{"formula": "rhombohedral ordered Sn0.125Ge0.125Si0.75", "sg": "R3m, no. 160", "xc": "DFT (LDA)", "bulk modulus B0 [GPa]": 85}